Computed values

HSE06 + Boltzmann transport with a constant relaxation time gives NbRuB (Pmma) (r2SCAN structure, axes b < c < a) (remark: the same calculation in r2SCAN missed its lab check on Hall coefficients for a constant mean free path; a component's sign depends on the scattering that is assumed; so anisotropic that a polycrystal's value can lie far from the mean) an ordinary RH (B ∥ a, B → 0, 295 K) of 0.253 ×10⁻¹⁰ m³/C, a weak-field ordinary Hall coefficient at 295 K with the magnetic field along the b axis of -11.9 ×10⁻¹⁰ m³/C, a weak-field ordinary Hall constant at 295 K for a c-axis field (positive if hole-like) of -3.84 ×10⁻¹⁰ m³/C and a directionally averaged low-field Hall coefficient R0 at T = 295 K of -5.16 ×10⁻¹⁰ m³/C.
LAK + Boltzmann transport with a constant relaxation time predicts that orthorhombic Sc3NiC4 (Immm, orthorhombic) (crystal structure from r²SCAN, cell edges a, b, c in order of increasing length) (remark: the same calculation in r2SCAN missed its lab check on Hall coefficients for a constant mean free path; the mean Hall coefficient's sign depends on the scattering that is assumed; so anisotropic that a polycrystal's value can lie far from the mean) has an ordinary RH (B ∥ a, B → 0, 295 K) of 22.1 ×10⁻¹⁰ m³/C, a weak-field ordinary Hall coefficient at 295 K with the magnetic field along the b axis of 3.22 ×10⁻¹⁰ m³/C, a weak-field ordinary Hall constant at 295 K for a c-axis field (positive if hole-like) of 8.02 ×10⁻¹⁰ m³/C and a directionally averaged low-field Hall coefficient R0 at T = 295 K of 11.1 ×10⁻¹⁰ m³/C.
r2SCAN + Boltzmann transport with a constant mean free path gives tetragonal Ti2Cu (I4/mmm, tetragonal) (r2SCAN lattice parameters and atomic positions) (remark: this method missed its lab check) an ordinary RH (B ∥ a, B → 0, 295 K) of 5.47 ×10⁻¹⁰ m³/C, a weak-field ordinary Hall constant at 295 K for a c-axis field (positive if hole-like) of 1.34 ×10⁻¹⁰ m³/C and a directionally averaged low-field Hall coefficient R0 at T = 295 K of 4.09 ×10⁻¹⁰ m³/C.
r2SCAN+SOC + Boltzmann transport with a constant mean free path gives tetragonal YB2C2 (P4/mbm, tetragonal) (r2SCAN lattice parameters and atomic positions) (remark: the same calculation in r2SCAN missed its lab check) an ordinary RH (B ∥ a, B → 0, 295 K) of -3.23 ×10⁻¹⁰ m³/C, a weak-field ordinary Hall constant at 295 K for a c-axis field (positive if hole-like) of -1.81 ×10⁻¹⁰ m³/C and a directionally averaged low-field Hall coefficient R0 at T = 295 K of -2.76 ×10⁻¹⁰ m³/C.
r2SCAN + Boltzmann transport with a constant relaxation time gives LiBi (P4/mmm) (r2SCAN structure) (remark: this method missed its lab check on Hall coefficients for a constant mean free path; a component's sign depends on the scattering that is assumed; so anisotropic that a polycrystal's value can lie far from the mean) an ordinary RH (B ∥ a, B → 0, 295 K) of 0.688 ×10⁻¹⁰ m³/C, a weak-field ordinary Hall constant at 295 K for a c-axis field (positive if hole-like) of -0.258 ×10⁻¹⁰ m³/C and a directionally averaged low-field Hall coefficient R0 at T = 295 K of 0.373 ×10⁻¹⁰ m³/C.
r2SCAN + Boltzmann transport with a constant mean free path predicts that orthorhombic Pt2NiGe (Fmmm, orthorhombic) (crystal structure from r²SCAN, cell edges a, b, c in order of increasing length) (remark: this method missed its lab check; the mean Hall coefficient's sign depends on the scattering that is assumed; the bands' parts of the mean Hall coefficient nearly cancel, so unequal scattering could change even its sign) has an ordinary RH (B ∥ a, B → 0, 295 K) of 9.22 ×10⁻¹⁰ m³/C, a weak-field ordinary Hall coefficient at 295 K with the magnetic field along the b axis of 3.79 ×10⁻¹⁰ m³/C, a weak-field ordinary Hall constant at 295 K for a c-axis field (positive if hole-like) of 2.52 ×10⁻¹⁰ m³/C and a directionally averaged low-field Hall coefficient R0 at T = 295 K of 5.18 ×10⁻¹⁰ m³/C.
r2SCAN + Boltzmann transport with a constant mean free path gives NiAs-type CuSn (r2SCAN lattice parameters and atomic positions) (remark: this method missed its lab check) an ordinary RH (B ∥ a, B → 0, 295 K) of -0.400 ×10⁻¹⁰ m³/C, a weak-field ordinary Hall constant at 295 K for a c-axis field (positive if hole-like) of -0.969 ×10⁻¹⁰ m³/C and a directionally averaged low-field Hall coefficient R0 at T = 295 K of -0.590 ×10⁻¹⁰ m³/C.
LAK + Boltzmann transport with a constant mean free path gives hexagonal BaTaSe3 (P63/mmc, hexagonal) (r2SCAN lattice parameters and atomic positions) (remark: the same calculation in r2SCAN missed its lab check; without dispersion, so weakly bound layers or chains may lie too far apart; so anisotropic that a polycrystal's value can lie far from the mean) an ordinary RH (B ∥ a, B → 0, 295 K) of -9.45 ×10⁻¹⁰ m³/C, a weak-field ordinary Hall constant at 295 K for a c-axis field (positive if hole-like) of -75.3 ×10⁻¹⁰ m³/C and a directionally averaged low-field Hall coefficient R0 at T = 295 K of -31.4 ×10⁻¹⁰ m³/C.
PBEsol + Boltzmann transport with a constant mean free path gives CaCu (P21/m) (r2SCAN structure, axes b < a < c) (remark: the same calculation in r2SCAN missed its lab check; so anisotropic that a polycrystal's value can lie far from the mean) a directionally averaged low-field Hall coefficient R0 at T = 295 K of -3.46 ×10⁻¹⁰ m³/C.
r2SCAN + Boltzmann transport with a constant mean free path predicts that orthorhombic NiPdTe (Pnma, orthorhombic) (r2SCAN-optimized geometry with lattice parameters b < c < a) (remark: this method missed its lab check) has an ordinary RH (B ∥ a, B → 0, 295 K) of -2.66 ×10⁻¹⁰ m³/C, a weak-field ordinary Hall coefficient at 295 K with the magnetic field along the b axis of -4.54 ×10⁻¹⁰ m³/C, a weak-field ordinary Hall constant at 295 K for a c-axis field (positive if hole-like) of 0.659 ×10⁻¹⁰ m³/C and a directionally averaged low-field Hall coefficient R0 at T = 295 K of -2.18 ×10⁻¹⁰ m³/C.
LAK + Boltzmann transport with a constant mean free path predicts that rhombohedral Ca3Cu2Al7 (R-3m, rhombohedral) (r2SCAN lattice parameters and atomic positions) (remark: the same calculation in r2SCAN missed its lab check) has an ordinary RH (B ∥ a, B → 0, 295 K) of 1.12 ×10⁻¹⁰ m³/C, a weak-field ordinary Hall constant at 295 K for a c-axis field (positive if hole-like) of 2.30 ×10⁻¹⁰ m³/C and a directionally averaged low-field Hall coefficient R0 at T = 295 K of 1.51 ×10⁻¹⁰ m³/C.
r2SCAN + Boltzmann transport with a constant mean free path gives orthorhombic ScNiGe (Pnma, orthorhombic) (r2SCAN cell and atomic positions, with c > a > b) (remark: this method missed its lab check; so anisotropic that a polycrystal's value can lie far from the mean) an ordinary RH (B ∥ a, B → 0, 295 K) of 3.66 ×10⁻¹⁰ m³/C, a weak-field ordinary Hall coefficient at 295 K with the magnetic field along the b axis of 2.67 ×10⁻¹⁰ m³/C, a weak-field ordinary Hall constant at 295 K for a c-axis field (positive if hole-like) of 2.15 ×10⁻¹⁰ m³/C and a directionally averaged low-field Hall coefficient R0 at T = 295 K of 2.83 ×10⁻¹⁰ m³/C.
r2SCAN+SOC + Boltzmann transport with a constant mean free path gives orthorhombic Ni3Sn (Pmmn, orthorhombic) (r²SCAN geometry, a < c < b setting) (remark: the same calculation in r2SCAN missed its lab check; the mean Hall coefficient's sign depends on the scattering that is assumed) an ordinary RH (B ∥ a, B → 0, 295 K) of -0.150 ×10⁻¹⁰ m³/C, a weak-field ordinary Hall coefficient at 295 K with the magnetic field along the b axis of -1.87 ×10⁻¹⁰ m³/C, a weak-field ordinary Hall constant at 295 K for a c-axis field (positive if hole-like) of 0.693 ×10⁻¹⁰ m³/C and a directionally averaged low-field Hall coefficient R0 at T = 295 K of -0.444 ×10⁻¹⁰ m³/C.
PBEsol + Boltzmann transport with a constant mean free path predicts that tetragonal BaNb7O9 (P4/mmm, tetragonal) (r2SCAN lattice parameters and atomic positions) (remark: the same calculation in r2SCAN missed its lab check; so anisotropic that a polycrystal's value can lie far from the mean) has an ordinary RH (B ∥ a, B → 0, 295 K) of 2.60 ×10⁻¹⁰ m³/C, a weak-field ordinary Hall constant at 295 K for a c-axis field (positive if hole-like) of -4.04 ×10⁻¹⁰ m³/C and a directionally averaged low-field Hall coefficient R0 at T = 295 K of 0.390 ×10⁻¹⁰ m³/C.
r2SCAN + Boltzmann transport with a constant relaxation time gives half-Heusler MgPdSb (F-43m) (r2SCAN structure) (remark: this method missed its lab check on Hall coefficients for a constant mean free path) an ordinary RH (295 K, B → 0) of 1.71 ×10⁻¹⁰ m³/C.
LAK + Boltzmann transport with a constant mean free path gives hexagonal Zr2NiP2 (P63/mmc, hexagonal) (r2SCAN lattice parameters and atomic positions) (remark: the same calculation in r2SCAN missed its lab check) an ordinary RH (B ∥ a, B → 0, 295 K) of -12.1 ×10⁻¹⁰ m³/C, a weak-field ordinary Hall constant at 295 K for a c-axis field (positive if hole-like) of -18.3 ×10⁻¹⁰ m³/C and a directionally averaged low-field Hall coefficient R0 at T = 295 K of -14.2 ×10⁻¹⁰ m³/C.
PBEsol + Boltzmann transport with a constant mean free path gives hexagonal KAu4In6 (P-6m2, hexagonal) (r2SCAN lattice parameters and atomic positions) (remark: the same calculation in r2SCAN missed its lab check) an ordinary RH (B ∥ a, B → 0, 295 K) of 1.34 ×10⁻¹⁰ m³/C, a weak-field ordinary Hall constant at 295 K for a c-axis field (positive if hole-like) of 8.86 ×10⁻¹⁰ m³/C and a directionally averaged low-field Hall coefficient R0 at T = 295 K of 3.84 ×10⁻¹⁰ m³/C.
HSE06 + Boltzmann transport with a constant relaxation time predicts that SrPd2Sb2 (P4/nmm) (r2SCAN structure) (remark: the same calculation in r2SCAN missed its lab check on Hall coefficients for a constant mean free path; so anisotropic that a polycrystal's value can lie far from the mean) has an ordinary RH (B ∥ a, B → 0, 295 K) of 1.15 ×10⁻¹⁰ m³/C, a weak-field ordinary Hall constant at 295 K for a c-axis field (positive if hole-like) of -1.82 ×10⁻¹⁰ m³/C and a directionally averaged low-field Hall coefficient R0 at T = 295 K of 0.163 ×10⁻¹⁰ m³/C.
LAK + Boltzmann transport with a constant mean free path predicts that LuPtAl (Pnma) (r2SCAN structure, axes b < a < c) (remark: the same calculation in r2SCAN missed its lab check; the mean Hall coefficient's sign depends on the scattering that is assumed) has an ordinary RH (B ∥ a, B → 0, 295 K) of -1.19 ×10⁻¹⁰ m³/C, a weak-field ordinary Hall coefficient at 295 K with the magnetic field along the b axis of -1.20 ×10⁻¹⁰ m³/C, a weak-field ordinary Hall constant at 295 K for a c-axis field (positive if hole-like) of 1.99 ×10⁻¹⁰ m³/C and a directionally averaged low-field Hall coefficient R0 at T = 295 K of -0.132 ×10⁻¹⁰ m³/C.
r2SCAN + Boltzmann transport with a constant relaxation time gives fluorite-type PtGa2 (r2SCAN lattice parameters and atomic positions) (remark: this method missed its lab check on Hall coefficients for a constant mean free path) an ordinary RH (295 K, B → 0) of 1.22 ×10⁻¹⁰ m³/C.
r2SCAN+SOC + Boltzmann transport with a constant mean free path gives cubic CuTe2 (Pa-3, cubic) (r2SCAN lattice parameters and atomic positions) (remark: the same calculation in r2SCAN missed its lab check) an ordinary RH (295 K, B → 0) of 0.130 ×10⁻¹⁰ m³/C.
HSE06 + Boltzmann transport with a constant relaxation time gives trigonal Li13Sn5 (P-3m1, trigonal) (r2SCAN lattice parameters and atomic positions) (remark: the same calculation in r2SCAN missed its lab check on Hall coefficients for a constant mean free path; so anisotropic that a polycrystal's value can lie far from the mean) an ordinary RH (B ∥ a, B → 0, 295 K) of 4.06 ×10⁻¹⁰ m³/C, a weak-field ordinary Hall constant at 295 K for a c-axis field (positive if hole-like) of 2.66 ×10⁻¹⁰ m³/C and a directionally averaged low-field Hall coefficient R0 at T = 295 K of 3.60 ×10⁻¹⁰ m³/C.
r2SCAN+SOC + Boltzmann transport with a constant relaxation time gives δ-Pd2Al3 (r2SCAN lattice parameters and atomic positions) (remark: the same calculation in r2SCAN missed its lab check on Hall coefficients for a constant mean free path) an ordinary RH (B ∥ a, B → 0, 295 K) of 2.83 ×10⁻¹⁰ m³/C, a weak-field ordinary Hall constant at 295 K for a c-axis field (positive if hole-like) of 3.99 ×10⁻¹⁰ m³/C and a directionally averaged low-field Hall coefficient R0 at T = 295 K of 3.22 ×10⁻¹⁰ m³/C.
PBEsol + Boltzmann transport with a constant mean free path predicts that Bi2Nb3S6 (P63/mcm) (r2SCAN structure) (remark: the same calculation in r2SCAN missed its lab check) has an ordinary RH (B ∥ a, B → 0, 295 K) of 9.22 ×10⁻¹⁰ m³/C, a weak-field ordinary Hall constant at 295 K for a c-axis field (positive if hole-like) of 25.1 ×10⁻¹⁰ m³/C and a directionally averaged low-field Hall coefficient R0 at T = 295 K of 14.5 ×10⁻¹⁰ m³/C.